When a single germanium impurity atom in CoIr2 (Immm) is calculated with r2SCAN, the solution energy of Ge on the Ir site is -0.10 eV, the E_sol(Ge_Ir) at the solubility limit is 0.57 eV and the change in supercell volume on replacing one iridium atom with germanium is 0.1 Å3.